Calculated properties

formula & symmetry & system & functional & remark & formation energy [eV] \\
\hline
Ag4CaLaMg2 & R-3m & V_La^{×} defect, 32-atom cell, chemical potentials of the pure elements & HSE06 & doubtful: it includes the strain energy of another functional's geometry & 1.39 \\
Ag2Au & I4/mmm & Ag_Au^{×} defect, 27-atom supercell, Au-rich conditions & PET-MAD-S 1.6 (machine-learned potential) & - & 0.11 \\
Au3In4 & C2/m & neutral Au interstitial, 28-atom cell, Au-rich & PET-OMAD-S (machine-learned potential) & doubtful & 0.16 \\
Ge8SSe2Te5 & Pm & Se_Te^{×} defect (site 5 of 5), 32-atom cell, chemical potentials of the pure elements & r²SCAN & - & -0.24 \\
LaN4Ta2 & Cmcm & V_N^{×} defect (next to 2 Ta), 42-atom cell, chemical potentials of the pure elements & HSE06 & doubtful: it includes the strain energy of another functional's geometry & 2.98 \\
AlAsGaN & P222_1 & V_Ga^{×} defect, 32-atom cell, chemical potentials of the pure elements & PET-MAD-S 1.6 (machine-learned potential) & - & 1.03 \\
Bi3Zr4 & I-43d & V_Bi^{×} defect, 28-atom supercell, Zr-rich conditions & r²SCAN & - & 0.91 \\
Au4Pt5 & I4/mmm & V_Pt^{×} defect (next to 6 Au and 6 Pt), 27-atom supercell, Pt-rich conditions & MACE-MPA-0 (machine-learned potential) & - & 0.63 \\
Ti6ZnSn & Pm-3 & neutral H interstitial, 32-atom cell, from the pure elements & OFR2 & doubtful: it includes the strain energy of another functional's geometry & -0.63 \\
GaAl3N4 & P-4m2 & neutral Al vacancy (site 1 of 2), 32-atom cell, from the pure elements & HSE06 & doubtful: it includes the strain energy of another functional's geometry & 10.17 \\
Pb4Se3Te & I4/mmm & neutral Te interstitial, 32-atom cell, from the pure elements & r²SCAN & - & 2.23 \\
AlCoPt2 & P4/mmm & Al_Pt^{×} defect, 32-atom cell, chemical potentials of the pure elements & r²SCAN & doubtful: it includes the strain energy of another functional's geometry & -0.18 \\
CGe2Sn & P-6m2 & V_Sn^{×} defect, 32-atom cell, chemical potentials of the pure elements & LDA & doubtful: it includes the strain energy of another functional's geometry & 3.77 \\
Pt6RhRu & P4/mmm & V_Rh^{×} defect, 32-atom cell, chemical potentials of the pure elements & PBEsol & - & 0.92 \\
filled β-Mn-type Mo3NNi2 & - & C_i^{×} defect, 24-atom cell, chemical potentials of the pure elements & r²SCAN & - & 1.88 \\
Fe3Al (triiron aluminide) & Fm-3m & Al_Fe^{×} defect (next to 8 Fe), 32-atom supercell, Al-rich conditions & r2SCAN+rVV10 & doubtful: it includes the strain energy of another functional's geometry & -0.04 \\
Ni4PdSc5 & P4/mmm & V_Ni^{×} defect (site 2 of 2), 40-atom cell, chemical potentials of the pure elements & r²SCAN & - & 1.39 \\
ScPtGe & Pnma & neutral Sc interstitial, 24-atom cell, from the pure elements & SOGGA & doubtful: it includes the strain energy of another functional's geometry & 1.71 \\
Ba3YSb2O9 & P-3m1 & neutral Y-on-Ba antisite (site 1 of 2), 30-atom cell, from the pure elements & r²SCAN & doubtful: the cell's symmetry or starting geometry may have kept it from a lower structure & 2.14 \\
Ge3Si2Sn & P2_1 & Sn_Ge^{×} defect (next to 1 Si and 3 Sn), 24-atom cell, chemical potentials of the pure elements & SCAN & doubtful: it includes the strain energy of another functional's geometry & 0.57 \\
BrH2ISr2 & P4mm & V_Sr^{×} defect (site 1 of 2), 24-atom cell, chemical potentials of the pure elements & PET-OMat-S+D3(BJ) (machine-learned potential) & - & 6.69 \\
Ga5In3Sb8 & P-4m2 & V_In^{×} defect (site 2 of 2), 32-atom cell, chemical potentials of the pure elements & PBEsol+D3 & doubtful: it includes the strain energy of another functional's geometry & 1.70 \\
Sr10Bi4O3 & I4/mmm & neutral Bi-on-Sr antisite (site 2 of 4), 34-atom cell, from the pure elements & PBEsol & doubtful & -0.28 \\
Au3Pt & C2/m & V_Pt^{×} defect, 32-atom supercell, Pt-rich conditions & r2SCAN+SOC & doubtful: it includes the strain energy of another functional's geometry & 0.53 \\
CuSeTl & P4/nmm & V_Se^{×} defect, 24-atom cell, chemical potentials of the pure elements & HSE06 & doubtful: it includes the strain energy of another functional's geometry & 2.05 \\
AuPt & P6_3/mmc & V_Pt^{×} defect, 48-atom supercell, Pt-rich conditions & PET-OMat-S (machine-learned potential) & - & 1.08 \\
C4OTi5 & R-3m & V_C^{×} defect (site 1 of 2), 40-atom cell, chemical potentials of the pure elements & r2SCAN+rVV10 & - & 1.82 \\
Au7Sr2Zn & P-4m2 & V_Au^{×} defect (site 4 of 5), 30-atom cell, chemical potentials of the pure elements & HSE06 & doubtful: it includes the strain energy of another functional's geometry & 0.59 \\
C5Si4Ti & Imm2 & V_Ti^{×} defect, 50-atom cell, chemical potentials of the pure elements & r²SCAN & - & 6.76 \\
CaPd7 & Fm-3m & neutral Pd vacancy (next to 12 Pd), 32-atom cell, Pd-rich & r2SCAN+SOC & - & 2.03 \\
BaZrP2 & R-3m & neutral Ba vacancy, 28-atom cell, from the pure elements & LDA & doubtful: it includes the strain energy of another functional's geometry & 4.28 \\
Al2AsGa6Sb7 & P3m1 & Ga_Al^{×} defect (site 1 of 2), 48-atom cell, chemical potentials of the pure elements & r²SCAN & - & 0.08 \\